Calculated properties

When the (001) surface of Si in C2/m (17.4 Å film, hydrogen-capped) is calculated with HSE06, the electron affinity is 3.8 eV.
When trigonal SnGe2SSe2 in #156 is calculated with PBEsol, the lowest optical phonon at the zone centre (negative if imaginary) is 62.80 cm⁻¹.
We ran optB88-vdW on a cubic ZrN(001) slab (9.2 Å film) (remark: doubtful: it includes the strain energy of another functional's geometry) and found that its surface energy is 1.8 J/m2.
When a monoclinic Pb2STe(010) slab in #12 (17.6 Å film) is calculated with PBEsol, the mean distance to the nearest neighbour is 2.861 Å, the distance between the film's outermost nuclei is 16.09 Å and the shortest distance between two atoms is 2.744 Å.
In the lab, HfO2 (phase not stated) shows an electron affinity of 2.7 eV. We ran LDA on the (001) surface of rutile HfO2 in P42/mnm (11.2 Å film) and found that its electron affinity is 2.4 eV.
We ran r²SCAN on Fe substituting for Ga in GaAlAsSb in Pmm2 (12.5% Fe) and found that its calculated widest gap near the Fermi level is 0.212 eV and its calculated gap between filled and empty levels is 0.212 eV.
We ran CHGNet 0.3.0 (machine-learned potential) on CsK2ScV2O8 in P-3m1 and found that its bulk modulus is 44 GPa.
We ran rSCAN on a neutral V(C) center in rhombohedral Ti2Hf2CN3 in #166 (32-atom cell, from the pure elements) (remark: doubtful: it includes the strain energy of another functional's geometry) and found that its formation energy is 1.6 eV.
We ran revPBE+D3(BJ) on a two-dimensional structure of 1T-SnSSe (2 layers) (remark: doubtful) and found that its ionization potential is 5.7 eV.
We ran PBE on monoclinic Sc2GeSiO7 in #8 and found that its volume is 12 Å³/atom.
We ran HSE06 on tetragonal SnZnBeGeP4 in #82 and found that its calculated band gap is 1.8 eV.
When a two-dimensional structure of monoclinic Hf3S4Se2 in #12 (2 layers) is calculated with rev-vdW-DF2, the ionization potential is 6.1 eV.